Simulation summary

compound & case & method & remark & bond dissociation energy at 0 K [eV] \\
\hline
the gas-phase dissociation n-C4H10 → nPr + CH3 & parent molecule: butane & PBE0-D3(BJ)//ωB97X-D3(BJ) & not checked against measurements & 3.66 \\
gas-phase Ni(C2H4)(CO)3 fragmentation yielding Ni(C2H4)(CO)2 and CO & - & r2SCAN-D4//ωB97X-D3(BJ) & not checked against measurements & 0.95 \\
gas-phase dissociation SiF2(OEt) → SiF(OEt) + F & - & B2GP-PLYP-D3(BJ)//ωB97X-D3(BJ) & not checked against measurements & 4.51 \\
dissociation of PCl2(SH) into PCl(SH) and Cl in the gas phase & - & ωB97M-V//ωB97X-D3(BJ) & not checked against measurements & 3.30 \\
dissociation of SiHF3 into SiHF2 and F in the gas phase & - & ωB97M-V//ωB97X-D3(BJ) & not checked against measurements & 7.00 \\
the gas-phase dissociation CH2FCHF2 → CHF2CHF + H & parent molecule: 1,1,2-trifluoroethane & B2GP-PLYP-D3(BJ)//ωB97X-D3(BJ) & not checked against measurements & 4.20 \\
gas-phase dissociation Si2H5(NiPr2) → SiH3SiHN(CH(CH3)2)2 + H & parent molecule: (diisopropylamino)disilane & CCSD(T)//ωB97X-D3(BJ) & not checked against measurements & 3.62 \\
the gas-phase dissociation C6F14 → n-C3F7 + n-C3F7 & parent molecule: perfluorohexane & ωB97M-V//ωB97X-D3(BJ) & not checked against measurements & 3.65 \\
dissociation of FeI(CO) into Fe(CO) and I in the gas phase & - & B2GP-PLYP-D3(BJ)//ωB97X-D3(BJ) & not checked against measurements; a ground state's spin is unsure & 3.77 \\
the gas-phase dissociation Hf(NMe2)(OH) → Hf(OH) + NMe2 & - & r2SCAN-D4//ωB97X-D3(BJ) & not checked against measurements & 3.63 \\
the gas-phase dissociation RhOF → RhF + O & - & CCSD(T)//ωB97X-D3(BJ) & not checked against measurements; some of this molecule's thresholds have a large triples correction & 4.29 \\
dissociation of WCl5(C2H4) into WCl4(C2H4) and Cl in the gas phase & - & ωB97M-V//ωB97X-D3(BJ) & not checked against measurements; a ground state's spin is unsure & 2.57 \\